DFT results

At the r2SCAN level, Fe5Al8 (space group I-43m) shows an a-axis length of 8.766 Å.

At the PBEsol level, the Cd<sub>Sb</sub> defect (5-fold site) in orthorhombic Sr<sub>2</sub>Rh<sub>4</sub>BiSb<sub>3</sub> (space group C222) (1 in 9) shows an a-axis length of 6.500 Å, a lattice parameter b of 6.528 Å, a lattice parameter c of 10.47 Å, an avg. dopant–NN distance (5 neighbors) of 2.756 Å and a relative change in volume per atom of 0.646 %.

According to r2SCAN, Hg substituting for Ga in Ga2Se2Te (space group I41md) (1 in 16) has an a-axis length of 7.358 Å, a lattice parameter c of 10.88 Å, an avg. dopant–NN distance (4 neighbors) of 2.726 Å and a relative change in volume per atom of 0.915 %.

According to r2SCAN, orthorhombic Au<sub>4</sub>AgCu<sub>2</sub> (space group Pbam) has an a-axis length of 5.357 Å, a lattice parameter b of 10.34 Å and a lattice parameter c of 4.197 Å.

According to r2SCAN, TiCo (space group Pnma) has an a-axis length of 5.223 Å, a lattice parameter b of 4.092 Å, a lattice parameter c of 4.860 Å, a density of 6.830 g/cc, a mean nearest-neighbour distance of 2.370 Å and a shortest interatomic distance of 2.370 Å.

According to r2SCAN, triclinic TaMoCo<sub>3</sub>Al<sub>7</sub> (space group P1) has an a-axis length of 4.840 Å, a lattice parameter b of 4.840 Å and a lattice parameter c of 8.760 Å.

At the r2SCAN level, trigonal CaMgCu<sub>2</sub>P<sub>2</sub> (space group P-3m1) shows an a-axis length of 3.963 Å and a lattice parameter c of 7.358 Å.

According to PBEsol, Ag7Cu2 (space group P-1) has an a-axis length of 4.846 Å, a lattice parameter b of 4.881 Å, a lattice parameter c of 6.214 Å, a density of 10.47 g/cc, a mean nearest-neighbour distance of 2.707 Å and a shortest interatomic distance of 2.668 Å.

At the r2SCAN level, tetragonal Zr<sub>6</sub>Sn<sub>2</sub>O (space group P4/mnc) shows an a-axis length of 6.133 Å and a lattice parameter c of 9.603 Å.

At the r2SCAN level, a vanadium-for-Ti substitution in cubic TiCu<sub>5</sub> (space group F-43m) (1 in 4) shows an a-axis length of 6.701 Å, an avg. dopant–NN distance (16 neighbors) of 2.811 Å and a relative change in volume per atom of 0.008 %.

At the r2SCAN level, rhombohedral Ca<sub>2</sub>LaFeO<sub>6</sub> (space group R-3) (remark: not the ground state) shows an a-axis length of 5.827 Å and a lattice parameter c of 13.45 Å.

According to r2SCAN, Pb substituting for Ba in Ba2Sc2O5 (space group Pbam) (1 in 8) has an a-axis length of 5.965 Å, a lattice parameter b of 11.76 Å, a lattice parameter c of 3.997 Å, an avg. dopant–NN distance (8 neighbors) of 2.840 Å and a relative change in volume per atom of -0.453 %.

At the r2SCAN level, the Au<sub>Pt</sub> defect in tetragonal Ir<sub>2</sub>Rh<sub>9</sub>Pt (space group P4/mmm) (1 in 4) shows an a-axis length of 3.819 Å, a lattice parameter c of 11.49 Å, an avg. dopant–NN distance (12 neighbors) of 2.746 Å and a relative change in volume per atom of 0.299 %.

At the r2SCAN level, the S<sub>Te</sub> defect (site 1 of 2) in rhombohedral Y<sub>8</sub>Bi<sub>3</sub>SbTe<sub>4</sub> (space group R-3m) (1 in 8) shows an a-axis length of 8.783 Å, a lattice parameter c of 21.37 Å, an avg. dopant–NN distance (6 neighbors) of 2.938 Å and a relative change in volume per atom of -1.818 %.

According to r2SCAN, cubic HfTaFe<sub>4</sub> (space group F-43m) has an a-axis length of 6.938 Å.

At the r2SCAN level, tetragonal La<sub>2</sub>Mg<sub>5</sub>Si<sub>3</sub> (space group P4mm) shows an a-axis length of 4.370 Å, a lattice parameter c of 11.90 Å, a density of 3.533 g/cc, a mean nearest-neighbour distance of 2.750 Å and an average distance d<sub>avg</sub> from La to the 12 nearest atoms of 3.406 Å.

At the PBEsol level, the Zn<sub>Ga</sub> defect in rhombohedral GaBPAs (space group R3m) (under -1.2% of biaxial strain in the (0001) plane (on the ordered crystal's own axes), 1 in 7) shows an a-axis length of 3.560 Å, a lattice parameter c of 18.05 Å, an avg. dopant–NN distance (4 neighbors) of 2.287 Å and a relative change in volume per atom of 0.372 %.

At the r2SCAN+D3(BJ) level, the Nb<sub>Hf</sub> defect (site 2 of 3) in monoclinic Hf<sub>3</sub>ZrS<sub>7</sub>Se (space group Pm) (1 in 6) shows an a-axis length of 6.287 Å, a lattice parameter b of 3.632 Å, a lattice parameter c of 11.82 Å, an avg. dopant–NN distance (6 neighbors) of 2.509 Å and a relative change in volume per atom of -1.740 %.

At the PBEsol level, monoclinic Ag<sub>2</sub>H<sub>2</sub>OFI (space group P2<sub>1</sub>) shows an a-axis length of 4.662 Å, a lattice parameter b of 7.618 Å and a lattice parameter c of 6.178 Å.

At the r2SCAN level, ScIn4N5 (space group I4/m) shows an a-axis length of 7.317 Å, a lattice parameter c of 4.654 Å, a density of 7.654 g/cc, a mean nearest-neighbour distance of 2.296 Å and a shortest interatomic distance of 2.286 Å.

According to r2SCAN, the Lu<sub>Cr</sub> defect in AlB2-type chromium diboride (space group P6/mmm) (1 in 8) has an a-axis length of 3.004 Å, a lattice parameter c of 3.151 Å, an avg. dopant–NN distance (12 neighbors) of 2.410 Å and a relative change in volume per atom of 4.821 %.

At the PBEsol level, the Se<sub>P</sub> defect in trigonal U<sub>2</sub>PN<sub>2</sub> (space group P-3m1) (1 in 6) shows an a-axis length of 3.744 Å, a lattice parameter c of 6.454 Å, an avg. dopant–NN distance (6 neighbors) of 2.864 Å and a relative change in volume per atom of 0.983 %.

According to r2SCAN, the P<sub>O</sub> defect (next to 2 Cu) in orthorhombic dicalcium cuprate (Ca<sub>2</sub>CuO<sub>3</sub>) (space group Immm) (1 in 15) has an a-axis length of 3.413 Å, a lattice parameter b of 3.933 Å, a lattice parameter c of 12.04 Å, an avg. dopant–NN distance (2 neighbors) of 2.196 Å and a relative change in volume per atom of 7.973 %.

At the r2SCAN level, the Mo<sub>Pt</sub> defect in L12 Pt<sub>3</sub>Ag (space group Pm-3m) (1 in 24) shows an a-axis length of 3.969 Å, an avg. dopant–NN distance (12 neighbors) of 2.770 Å and a relative change in volume per atom of 0.074 %.